Relaxed structures from a DFT study of the Cd vacancy at the Cd core of the 30° Shockley partial in CdTe (F-43m)

They can include metastable forms and reference structures, such as a clean host or a free molecule. Learned potentials proposed many of the starting structures, and made any amorphous part.

The defect in the perfect supercell (Cd287Te288), relaxed in r2SCAN:
575
Lattice="24.0947 -22.7167 0 24.0947 22.7167 0 0 0 18.5481" pbc="T T T"
Cd 24.094 -22.71 0.007
Te 24.099 -19.87 0.002
Te 18.744 -16.082 0.003
Te 13.384 -12.304 0.004
Cd 16.062 -11.359 -0.001
Cd 10.704 -7.576 0.003
Te 10.705 -4.736 0.001
Te 42.832 -4.728 0.017
Cd 5.347 -3.784 0.003
Te 5.353 -0.943 0.001
Te 37.489 -0.947 0.012
Te 45.515 -0.942 0.012
Cd 40.157 0.017 0.009
Te 24.091 2.844 0.001
Te 32.127 2.836 0.001
Te 40.16 2.856 0.01
Cd 26.769 3.789 0.001
Cd 34.805 3.786 0.009
Cd 42.837 3.794 0.006
Te 26.766 6.629 0.009
Te 34.801 6.626 0.009
Cd 21.402 7.584 0.008
Cd 29.445 7.572 0.008
Cd 37.479 7.573 0.005
Te 21.386 10.424 0.003
Te 29.443 10.412 0.013
Cd 24.068 11.353 0.011
Cd 32.122 11.356 0.009
Te 24.098 14.195 0.038
Te 32.12 14.196 0.008
Cd 26.774 15.148 0.016
Te 26.764 17.987 0.007
Cd 21.4 18.933 0.018
Cd 16.091 11.534 0.056
Cd 18.569 15.143 0.112
Cd 34.599 -7.326 0.48
Cd 12.053 11.317 2.232
Cd 22.757 -18.926 2.32
Te 22.761 -16.086 2.316
Te 30.788 -16.09 2.306
Cd 17.401 -15.142 2.321
Cd 25.438 -15.14 2.31
Te 17.403 -12.302 2.318
Te 25.446 -12.299 2.305
Te 33.47 -12.315 2.311
Cd 20.08 -11.357 2.312
Cd 28.126 -11.36 2.296
Te 12.046 -8.52 2.322
Te 20.083 -8.517 2.309
Te 28.115 -8.517 2.297
Te 36.248 -8.545 2.324
Cd 14.725 -7.576 2.318
Cd 22.758 -7.566 2.301
Cd 30.784 -7.573 2.295
Cd 38.993 -7.578 2.251
Te 6.687 -4.732 2.321
Te 14.725 -4.736 2.316
Te 22.757 -4.726 2.309
Te 30.81 -4.732 2.299
Te 38.824 -4.731 2.335
Cd 9.365 -3.786 2.318
Cd 17.403 -3.792 2.313
Cd 25.433 -3.78 2.307
Cd 41.493 -3.785 2.328
Cd 33.481 -3.745 2.304
Te 17.405 -0.953 2.311
Te 1.338 -0.943 2.324
Te 9.367 -0.946 2.314
Te 25.433 -0.941 2.313
Te 33.467 -0.918 2.32
Te 41.495 -0.939 2.329
Cd 4.014 0.002 2.32
Cd 12.045 0.001 2.31
Cd 20.078 0.008 2.312
Cd 28.111 0.006 2.314
Cd 36.16 -0.003 2.328
Cd 44.168 0.004 2.327
Te 4.016 2.842 2.316
Te 12.044 2.841 2.304
Te 20.073 2.848 2.312
Te 28.108 2.845 2.321
Te 36.144 2.84 2.328
Te 44.176 2.845 2.324
Cd 6.693 3.786 2.311
Cd 14.72 3.793 2.301
Cd 22.751 3.793 2.319
Cd 30.788 3.786 2.318
Cd 38.818 3.793 2.328
Te 14.72 6.632 2.286
Te 22.745 6.633 2.324
Te 30.784 6.626 2.326
Te 38.818 6.632 2.325
Cd 9.374 7.558 2.303
Cd 17.394 7.584 2.314
Cd 25.424 7.575 2.328
Cd 33.463 7.571 2.328
Te 17.395 10.419 2.326
Te 25.417 10.415 2.331
Te 33.46 10.411 2.328
Cd 20.063 11.37 2.339
Cd 28.097 11.358 2.329
Cd 36.139 11.357 2.324
Te 20.068 14.206 2.347
Te 28.104 14.198 2.337
Cd 30.783 15.144 2.328
Cd 22.738 15.154 2.344
Te 22.753 17.991 2.333
Cd 25.429 18.934 2.329
Cd 24.09 -22.716 4.642
Te 24.093 -19.876 4.639
Cd 26.77 -18.93 4.634
Te 18.74 -16.089 4.639
Te 26.772 -16.09 4.63
Cd 21.416 -15.144 4.633
Cd 29.45 -15.147 4.626
Te 13.386 -12.303 4.642
Te 21.42 -12.304 4.63
Te 29.451 -12.305 4.62
Cd 16.064 -11.359 4.638
Cd 24.097 -11.357 4.621
Cd 32.123 -11.352 4.622
Te 16.068 -8.519 4.636
Te 24.091 -8.517 4.621
Te 32.144 -8.512 4.603
Cd 10.705 -7.574 4.64
Cd 18.747 -7.576 4.633
Cd 26.763 -7.566 4.613
Cd 34.836 -7.579 4.598
Te 10.704 -4.734 4.636
Te 18.746 -4.737 4.63
Te 26.779 -4.728 4.621
Te 34.808 -4.736 4.614
Cd 5.35 -3.788 4.642
Cd 13.383 -3.789 4.632
Cd 21.421 -3.78 4.631
Cd 29.458 -3.785 4.617
Cd 37.493 -3.794 4.645
Te 5.351 -0.948 4.639
Te 13.384 -0.949 4.628
Te 21.416 -0.939 4.633
Te 29.45 -0.945 4.63
Te 45.509 -0.944 4.646
Cd 8.029 -0.002 4.634
Cd 16.061 -0.002 4.624
Cd 24.095 0.004 4.634
Cd 32.123 0.014 4.641
Cd 40.158 0.002 4.644
Te 8.03 2.838 4.63
Te 16.062 2.837 4.616
Te 24.09 2.845 4.638
Te 32.125 2.85 4.642
Te 40.156 2.843 4.646
Cd 10.709 3.782 4.626
Cd 18.736 3.794 4.633
Cd 26.769 3.788 4.642
Cd 34.808 3.784 4.647
Cd 42.832 3.787 4.641
Te 10.713 6.621 4.623
Te 18.73 6.634 4.638
Te 26.764 6.628 4.647
Te 34.803 6.625 4.646
Cd 13.391 7.575 4.608
Cd 21.408 7.578 4.645
Cd 29.443 7.571 4.646
Cd 37.479 7.573 4.645
Te 13.39 10.413 4.579
Te 29.437 10.411 4.649
Cd 16.069 11.372 4.642
Cd 32.117 11.356 4.646
Te 32.121 14.197 4.646
Te 26.767 17.984 4.647
Cd 21.408 18.933 4.65
Te 42.833 -4.735 4.653
Te 37.482 -0.951 4.653
Te 21.408 10.418 4.656
Cd 24.084 11.362 4.654
Te 16.058 14.207 4.686
Te 24.079 14.202 4.662
Cd 18.737 15.138 4.672
Cd 26.758 15.145 4.653
Te 30.783 -16.097 6.944
Cd 25.427 -15.147 6.947
Te 25.424 -12.307 6.943
Te 33.461 -12.312 6.931
Cd 28.099 -11.362 6.934
Te 28.093 -8.522 6.93
Te 36.156 -8.534 6.904
Cd 30.761 -7.567 6.905
Te 22.763 -4.731 6.948
Te 30.79 -4.731 6.937
Cd 17.403 -3.793 6.946
Cd 25.443 -3.788 6.947
Cd 33.467 -3.777 6.93
Te 17.405 -0.954 6.939
Cd 12.045 -0.009 6.948
Te 12.045 2.83 6.944
Cd 6.689 3.78 6.948
Cd 14.723 3.774 6.934
Te 14.725 6.612 6.923
Cd 9.366 7.564 6.937
Cd 12.046 11.341 6.897
Cd 22.749 -18.933 6.955
Te 22.751 -16.093 6.953
Cd 17.401 -15.145 6.959
Te 17.405 -12.305 6.956
Cd 20.083 -11.359 6.952
Te 12.045 -8.52 6.958
Te 20.089 -8.519 6.952
Cd 14.724 -7.575 6.954
Cd 22.768 -7.571 6.952
Cd 38.831 -7.57 7.022
Te 6.685 -4.736 6.962
Te 14.724 -4.736 6.95
Te 38.812 -4.734 6.983
Cd 9.364 -3.792 6.956
Cd 41.485 -3.781 6.956
Te 9.366 -0.952 6.952
Te 1.332 -0.948 6.962
Te 25.435 -0.948 6.951
Te 33.465 -0.94 6.952
Te 41.489 -0.943 6.969
Cd 4.01 -0.003 6.956
Cd 20.076 0.012 6.951
Cd 28.114 -0.004 6.954
Cd 36.149 -0.008 6.972
Cd 44.166 -0.001 6.962
Te 4.011 2.837 6.953
Te 28.109 2.837 6.958
Te 36.142 2.834 6.967
Te 44.168 2.839 6.961
Te 20.07 2.853 6.958
Cd 22.75 3.792 6.957
Cd 30.787 3.785 6.966
Cd 38.818 3.784 6.966
Te 22.744 6.633 6.967
Te 30.783 6.625 6.965
Te 38.819 6.625 6.963
Cd 17.395 7.578 6.96
Cd 25.424 7.574 6.966
Cd 33.462 7.57 6.964
Te 17.386 10.419 6.977
Te 25.417 10.414 6.976
Te 33.46 10.41 6.963
Cd 20.063 11.359 6.972
Cd 28.098 11.356 6.97
Cd 36.138 11.357 6.96
Te 20.059 14.2 7.008
Te 28.1 14.196 6.97
Cd 22.736 15.149 6.979
Cd 30.779 15.141 6.964
Te 22.749 17.986 6.971
Cd 25.427 18.93 6.964
Cd 34.711 -7.54 9.118
Cd 32.105 -11.37 9.239
Te 32.069 -8.53 9.229
Te 16.07 2.819 9.245
Cd 13.382 7.544 9.241
Te 13.388 10.379 9.205
Te 24.086 -19.88 9.275
Cd 26.763 -18.937 9.27
Te 18.74 -16.092 9.277
Te 26.761 -16.097 9.266
Cd 29.437 -15.154 9.26
Cd 21.417 -15.145 9.274
Te 13.385 -12.306 9.278
Te 21.422 -12.305 9.271
Te 29.43 -12.314 9.252
Cd 16.063 -11.36 9.274
Cd 24.099 -11.356 9.269
Te 16.066 -8.52 9.272
Te 24.114 -8.516 9.27
Cd 10.703 -7.577 9.277
Cd 18.744 -7.575 9.268
Cd 26.798 -7.575 9.276
Te 10.704 -4.738 9.274
Te 18.743 -4.735 9.266
Te 26.783 -4.735 9.267
Te 34.795 -4.719 9.252
Te 42.827 -4.719 9.283
Cd 5.343 -3.792 9.28
Cd 13.383 -3.794 9.27
Cd 21.419 -3.783 9.264
Cd 29.464 -3.794 9.27
Cd 37.493 -3.812 9.324
Te 5.346 -0.953 9.275
Te 13.384 -0.955 9.266
Te 29.453 -0.953 9.272
Te 37.479 -0.966 9.29
Te 21.416 -0.942 9.267
Te 45.502 -0.945 9.285
Cd 8.025 -0.01 9.271
Cd 16.066 -0.019 9.258
Cd 24.095 0.001 9.268
Cd 32.133 -0.012 9.283
Cd 40.152 -0.007 9.294
Cd 48.18 -0.002 9.28
Te 8.025 2.83 9.267
Te 24.091 2.841 9.273
Te 32.127 2.831 9.281
Te 40.155 2.835 9.285
Cd 10.704 3.77 9.263
Cd 18.732 3.811 9.278
Cd 26.769 3.785 9.276
Cd 34.803 3.782 9.285
Cd 42.83 3.784 9.281
Te 10.702 6.61 9.254
Te 26.766 6.626 9.282
Te 34.801 6.623 9.282
Te 18.718 6.655 9.299
Cd 21.402 7.579 9.285
Cd 29.445 7.57 9.283
Cd 37.479 7.571 9.28
Te 21.387 10.422 9.307
Te 29.442 10.41 9.285
Cd 16.051 11.367 9.294
Cd 24.073 11.352 9.297
Cd 32.121 11.355 9.282
Te 24.082 14.194 9.293
Te 32.118 14.195 9.283
Cd 26.764 15.143 9.29
Cd 18.681 15.174 9.291
Te 26.758 17.981 9.287
Cd 21.416 18.934 9.29
Te 16.017 14.207 9.396
Te 36.022 -8.596 11.384
Te 14.738 6.575 11.54
Cd 12.002 11.293 11.499
Cd 22.749 -18.934 11.595
Te 22.757 -16.092 11.592
Te 30.768 -16.109 11.578
Cd 17.4 -15.145 11.596
Cd 25.434 -15.144 11.589
Te 17.403 -12.305 11.593
Te 25.442 -12.302 11.586
Te 33.417 -12.338 11.558
Cd 20.081 -11.359 11.589
Cd 28.12 -11.355 11.582
Te 12.045 -8.521 11.595
Te 20.086 -8.519 11.587
Te 28.153 -8.515 11.594
Cd 14.724 -7.576 11.59
Cd 22.764 -7.571 11.583
Cd 30.845 -7.577 11.611
Te 6.684 -4.738 11.598
Te 14.724 -4.737 11.588
Te 22.758 -4.73 11.583
Te 30.808 -4.738 11.589
Cd 9.363 -3.795 11.592
Cd 17.402 -3.792 11.585
Cd 25.436 -3.785 11.581
Cd 33.498 -3.813 11.618
Cd 41.435 -3.819 11.578
Te 1.326 -0.954 11.598
Te 9.363 -0.956 11.59
Te 17.402 -0.952 11.583
Te 33.471 -0.967 11.598
Te 41.479 -0.97 11.613
Te 25.434 -0.946 11.587
Cd 4.004 -0.011 11.593
Cd 12.042 -0.013 11.585
Cd 20.075 0.006 11.585
Cd 28.113 0 11.588
Cd 36.145 -0.011 11.606
Cd 44.15 -0.008 11.6
Te 4.002 2.829 11.589
Te 12.043 2.825 11.582
Te 20.072 2.848 11.59
Te 28.109 2.84 11.594
Te 36.141 2.832 11.601
Te 44.167 2.834 11.599
Cd 14.733 3.74 11.564
Cd 6.679 3.769 11.583
Cd 22.752 3.786 11.592
Cd 30.789 3.782 11.597
Cd 38.816 3.784 11.602
Te 22.749 6.626 11.597
Te 30.785 6.622 11.601
Te 38.818 6.625 11.598
Cd 9.351 7.542 11.569
Cd 17.377 7.628 11.62
Cd 25.427 7.569 11.602
Cd 33.463 7.569 11.6
Te 25.424 10.41 11.608
Te 33.461 10.41 11.6
Cd 20.041 11.321 11.641
Cd 28.103 11.355 11.604
Cd 36.139 11.356 11.596
Te 20.042 14.186 11.61
Te 28.097 14.195 11.61
Cd 22.747 15.139 11.602
Cd 30.777 15.139 11.602
Te 22.729 17.98 11.62
Cd 25.413 18.922 11.606
Cd 38.648 -7.636 11.697
Te 38.778 -4.781 11.657
Te 17.332 10.48 11.673
Cd 34.974 -7.637 13.811
Te 13.308 10.208 13.766
Cd 24.098 -22.708 13.918
Te 24.096 -19.869 13.914
Cd 26.773 -18.924 13.91
Te 18.742 -16.089 13.914
Te 26.78 -16.084 13.907
Cd 21.419 -15.142 13.91
Cd 29.458 -15.14 13.903
Te 13.385 -12.305 13.915
Te 21.424 -12.302 13.907
Te 29.471 -12.297 13.899
Cd 16.063 -11.359 13.911
Cd 24.101 -11.355 13.903
Cd 32.147 -11.35 13.898
Te 16.065 -8.519 13.909
Te 24.108 -8.515 13.902
Te 32.246 -8.509 13.917
Cd 10.704 -7.577 13.913
Cd 18.743 -7.574 13.904
Cd 26.786 -7.572 13.897
Te 34.871 -4.781 13.9
Te 10.704 -4.737 13.911
Te 18.742 -4.735 13.904
Te 26.775 -4.732 13.9
Cd 5.342 -3.796 13.917
Cd 13.383 -3.793 13.907
Cd 21.418 -3.782 13.901
Cd 29.449 -3.779 13.888
Te 5.339 -0.957 13.913
Te 13.383 -0.954 13.905
Te 37.481 -0.952 13.923
Te 21.415 -0.942 13.903
Te 29.454 -0.942 13.906
Te 45.51 -0.921 13.923
Cd 8.018 -0.022 13.91
Cd 16.062 -0.01 13.903
Cd 24.093 0.003 13.904
Cd 32.139 -0.005 13.913
Cd 40.15 -0.001 13.935
Te 8.006 2.817 13.905
Te 16.061 2.828 13.9
Te 24.091 2.842 13.911
Te 32.127 2.835 13.915
Te 40.158 2.841 13.919
Cd 10.684 3.739 13.903
Cd 18.73 3.798 13.906
Cd 26.77 3.785 13.913
Cd 34.805 3.783 13.919
Cd 42.833 3.788 13.918
Te 10.663 6.574 13.894
Te 18.724 6.641 13.917
Te 26.767 6.625 13.92
Te 34.802 6.624 13.919
Cd 13.367 7.386 13.871
Cd 21.408 7.559 13.919
Cd 29.446 7.57 13.919
Cd 37.479 7.572 13.916
Te 21.417 10.403 13.932
Te 29.442 10.41 13.923
Cd 24.094 11.362 13.928
Cd 32.121 11.354 13.919
Te 24.066 14.201 13.938
Te 32.12 14.194 13.918
Cd 26.751 15.141 13.926
Te 26.757 17.979 13.922
Cd 21.398 18.968 13.934
Te 42.781 -4.637 13.965
Cd 15.858 11.379 13.959
Cd 19.287 15.388 14.006
Cd 37.573 -3.79 14.081
Te 15.248 14.167 14.339
Te 36.907 -8.551 15.738
Cd 12.186 11.376 16.064
Cd 22.755 -18.926 16.233
Te 22.762 -16.085 16.228
Te 30.819 -16.063 16.218
Cd 17.401 -15.143 16.232
Cd 25.438 -15.138 16.224
Te 17.404 -12.303 16.23
Te 25.447 -12.297 16.221
Te 33.563 -12.238 16.198
Cd 20.081 -11.357 16.225
Cd 28.124 -11.355 16.211
Te 12.044 -8.52 16.232
Te 20.085 -8.517 16.223
Te 28.146 -8.513 16.212
Cd 14.723 -7.575 16.227
Cd 22.761 -7.567 16.218
Cd 30.814 -7.541 16.165
Te 6.686 -4.737 16.234
Te 14.723 -4.736 16.226
Te 22.758 -4.728 16.22
Te 30.787 -4.716 16.216
Cd 9.365 -3.793 16.231
Cd 17.401 -3.79 16.222
Cd 25.435 -3.78 16.217
Cd 33.471 -3.815 16.159
Te 9.366 -0.954 16.228
Te 17.402 -0.951 16.222
Te 33.48 -0.966 16.222
Te 1.337 -0.944 16.236
Te 25.433 -0.942 16.224
Te 41.493 -0.944 16.248
Cd 4.013 0.008 16.232
Cd 12.045 -0.011 16.225
Cd 20.076 0.007 16.222
Cd 28.111 0.002 16.223
Cd 36.159 -0.002 16.241
Te 12.045 2.828 16.221
Te 20.072 2.847 16.223
Te 28.109 2.841 16.232
Te 36.141 2.84 16.239
Te 44.174 2.844 16.237
Te 4.023 2.851 16.227
Cd 6.701 3.809 16.224
Cd 14.727 3.765 16.227
Cd 22.751 3.789 16.23
Cd 30.788 3.785 16.232
Cd 38.818 3.787 16.236
Te 14.727 6.601 16.221
Te 22.748 6.628 16.241
Te 30.785 6.625 16.238
Te 38.819 6.629 16.235
Cd 9.405 7.626 16.215
Cd 17.383 7.622 16.226
Cd 25.426 7.571 16.237
Cd 33.463 7.57 16.238
Te 25.424 10.412 16.247
Te 33.461 10.41 16.238
Te 17.327 10.455 16.233
Cd 20.018 11.323 16.216
Cd 28.104 11.357 16.243
Cd 36.139 11.356 16.233
Te 28.1 14.196 16.24
Cd 30.779 15.14 16.236
Te 22.738 17.981 16.241
Cd 25.416 18.931 16.239
Te 38.827 -4.986 16.255
Cd 41.323 -3.786 16.334
Cd 44.163 0.002 16.251
Cd 22.753 15.138 16.284
Te 20.066 14.178 16.359
Te 15.947 14.3 18.375
Cd 26.775 -18.923 18.545
Te 26.783 -16.081 18.54
Cd 21.422 -15.139 18.546
Cd 29.46 -15.136 18.532
Te 21.425 -12.299 18.543
Te 29.482 -12.291 18.525
Cd 24.101 -11.351 18.538
Cd 32.177 -11.393 18.522
Te 16.063 -8.519 18.546
Te 24.108 -8.511 18.534
Te 32.142 -8.528 18.503
Cd 18.741 -7.573 18.54
Cd 26.786 -7.564 18.521
Te 18.742 -4.734 18.54
Te 26.777 -4.726 18.536
Te 34.864 -4.63 18.518
Cd 13.384 -3.792 18.545
Cd 21.417 -3.78 18.538
Cd 29.451 -3.777 18.545
Cd 37.649 -3.789 18.457
Te 13.385 -0.953 18.544
Te 21.415 -0.94 18.541
Te 29.452 -0.94 18.543
Cd 8.03 0.005 18.543
Cd 16.064 -0.01 18.542
Cd 24.093 0.005 18.543
Cd 32.135 -0.005 18.53
Te 8.034 2.846 18.54
Te 16.067 2.828 18.543
Cd 10.711 3.796 18.533
Cd 18.736 3.801 18.54
Te 10.719 6.638 18.529
Te 18.725 6.641 18.537
Cd 13.39 7.615 18.518
Te 13.424 10.447 18.468
